First-principles data

1. Ag$_2$CdGeTe$_2$Se$_2$ [C2]: HSE06 theoretical smallest direct band-gap energy E$_g$,dir 0.79 eV
2. CaSb$_2$Te$_4$ [R-3m]: HSE06 theoretical smallest direct band-gap energy E$_g$,dir 0.87 eV, theoretical band-gap energy (incl. SOC) 0.51 eV
3. Ba$_3$Cu$_2$ScInO$_5$Te$_2$ [Cmmm]: HSE06 theoretical smallest direct band-gap energy E$_g$,dir 1.95 eV, theoretical band-gap energy (incl. SOC) 1.72 eV, density ρ 6.49 g/cm³, signed distance to the hull of all other phases (positive above) -6 meV/atom
4. Zn$_7$HfPO$_4$N$_5$ [Cc]: r2SCAN theoretical smallest direct band-gap energy E$_g$,dir 1.62 eV
5. AgCu$_2$Ga$_3$O$_6$ [P-3m1]: HSE06 theoretical smallest direct band-gap energy E$_g$,dir 3.18 eV, theoretical band-gap energy (incl. SOC) 1.81 eV, density ρ 6.59 g/cm³, signed distance to the hull of all other phases (positive above) 29 meV/atom
6. NaBaAlWO$_6$ [F-43m]: r2SCAN theoretical smallest direct band-gap energy E$_g$,dir 2.99 eV
7. La$_4$Y$_2$O$_9$ [C2/m]: HSE06 theoretical smallest direct band-gap energy E$_g$,dir 5.44 eV
8. KAl$_3$As$_2$S$_2$ [I-4m2]: HSE06 theoretical smallest direct band-gap energy E$_g$,dir 2.53 eV
9. AgTa$_2$F$_{12}$ [P-1]: HSE06 theoretical smallest direct band-gap energy E$_g$,dir 3.24 eV
10. Li$_2$SrCaGa$_2$N$_4$ [P2$_1$/c]: r2SCAN theoretical smallest direct band-gap energy E$_g$,dir 2.55 eV
11. RbAgTe [P-1]: HSE06 theoretical smallest direct band-gap energy E$_g$,dir 2.07 eV, theoretical band-gap energy (incl. SOC) 1.90 eV
12. BaGd$_4$Si$_3$O$_{13}$ [P6$_3$]: HSE06 theoretical smallest direct band-gap energy E$_g$,dir 6.20 eV
13. In(SeO4)(OH) [P212121]: HSE06+D3 theoretical smallest direct band-gap energy E$_g$,dir 4.71 eV, theoretical band-gap energy (incl. SOC) 4.65 eV, density ρ 4.66 g/cm³, signed distance to the hull of all other phases (positive above) -25 meV/atom
14. Ba$_6$Ti$_3$Te$_2$O$_{18}$ [R-3m]: HSE06 theoretical smallest direct band-gap energy E$_g$,dir 3.38 eV
15. Sc$_2$GaAlO$_6$ [P2$_1$/c]: HSE06+D3 theoretical smallest direct band-gap energy E$_g$,dir 6.82 eV, theoretical band-gap energy (incl. SOC) 6.75 eV, density ρ 5.00 g/cm³, signed distance to the hull of all other phases (positive above) 25 meV/atom
16. YInS$_2$ [C2/m]: HSE06 theoretical smallest direct band-gap energy E$_g$,dir 1.36 eV